## Rh2Ni3 [Immm]
optB88-vdW results
magnetic moment: 0.4 μB per atom

## Nb2P3 [#187]
HISS+SOC results
density of states within about 0.2 eV of the Fermi level: 0.532 states/eV per atom

## CuNiRh [#156]
MACE-MPA-0 (machine-learned potential) results
elastic constant C44: 77.22 GPa
Poisson's ratio (Hill average): 0.305
longitudinal speed of sound in a polycrystal: 5.452 km/s
transverse speed of sound in a polycrystal: 2.889 km/s
elastic Debye temperature: 412.9 K

## Al2InScN4 [#115], under 5 GPa
BLYP results
calculated smallest direct gap: 2.098 eV

## LuY5N6 [#12]
AM05 results
remark: doubtful: the gap is so narrow that the bands may be crossed or inverted
calculated band gap: 0.1 eV

## Ga3Al3InP4Sb3 [#8]
HSE06 hybrid DFT results
density: 4.331 g/cm³
mean distance to the nearest neighbour: 2.445 Å
lattice constant a: 13.69 Å
lattice constant b: 4.100 Å
lattice constant c: 12.27 Å
β of the conventional cell: 95.47 °

## GaKPo2 [#140]
HISS results
electron effective mass: 0.25 electron masses

## MoTa3 [#71], constrained to the Zr3Mo lattice
HSE06 hybrid DFT results
lowest optical phonon at the zone centre (negative if imaginary): 81.19 cm⁻¹

## Ga2In2P3As [#160]
r2SCAN meta-GGA results
remark: without LO-TO splitting
highest zone-center phonon: 368 cm⁻¹

## Mo2W2Si7Ge [#107], under 3 GPa
r2SCAN meta-GGA results
lowest optical phonon at the zone centre (negative if imaginary): 157.9 cm⁻¹

## MnW3 [#65]
r²SCAN+rVV10 results
formation energy: 0.1 eV per atom

## ordered CdS0.6Te0.4 [#119]
r2SCAN meta-GGA results
lowest optical phonon at the zone centre (negative if imaginary): 28.20 cm⁻¹

## ordered SrMg0.5Zn0.5 [#99]
PET-OMAD-S (machine-learned potential) results
elastic constant C44: 13.36 GPa
Poisson's ratio (Hill average): 0.239
longitudinal speed of sound in a polycrystal: 3.322 km/s
transverse speed of sound in a polycrystal: 1.946 km/s
elastic Debye temperature: 201.9 K

## LuMgNO [P4/mmm], +3% biaxial strain in the (110) plane
HSE06 hybrid DFT results
calculated band gap: 2.1 eV

## D0a Cu3Ti, -1% strain applied along the [010] axis
r2SCAN meta-GGA results
density of states within about 0.2 eV of the Fermi level: 0.621 states/eV per atom
energy relative to the unstrained cell: 0.527 meV/atom
uniaxial stress, positive in tension: -1.398 GPa

## Ni8YLaGe2 [#71]
DFT (PBEsol) results
formation energy: -0.5 eV per atom

## Au4Ti [#87], +0.75% strain applied along the [100] axis
HSE06 hybrid DFT results
density of states within about 0.2 eV of the Fermi level: 0.322 states/eV per atom
energy relative to the unstrained cell: 0.192 meV/atom
uniaxial stress, positive in tension: 0.602 GPa

## Mo3S3Se2Te [#156]
rVV10 results
formation energy: -0.5 eV per atom

## ordered MgSe0.5S0.5 [#156], (4,4) superlattice
PET-OMAD-S (machine-learned potential) results
volume: 24 Å³ per atom

## Li5AuO2Te [P4/mmm]
PET-OMAD-S (machine-learned potential) results
shear modulus (Hill average): 17.03 GPa
Young's modulus (Hill average): 45.59 GPa
elastic constant C11: 73.17 GPa
elastic constant C12: 24.54 GPa
elastic constant C13: 38.74 GPa
elastic constant C33: 76.69 GPa

## ZrLaMg6 [#123]
r2SCAN meta-GGA results
volume: 24 Å³ per atom

## Zn3V2NbTi6 [#65]
DFT (PBEsol) results
formation energy: -0.1 eV per atom

## CaO2 [Pna21], -3% biaxial strain in the (001) plane
DSH results
calculated band gap: 8.3 eV

## AlGa2InAs4 [#156]
r2SCAN meta-GGA results
lowest optical phonon at the zone centre (negative if imaginary): 43.13 cm⁻¹